First-principles data

Y3GaO6 (Cmc2_1), Y vacancy diffusion, ion charge: 3, path: the easiest by HSE06 on a learned potential's paths -> migration energy 1.80 eV